Simulation summary

Task: estimate the PBEsol result for a 2D slab of TeI (tellurium monoiodide).
Answer: calculated band gap 0.76 eV

Task: estimate the PBE result for Mg2Sn2SiO8 in C2/m.
Answer: density 4.803 g/cm³, mean distance to the nearest neighbour 1.932 Å, lattice constant a 12.06 Å, lattice constant b 3.088 Å, lattice constant c 9.763 Å and β of the conventional cell 122.8 °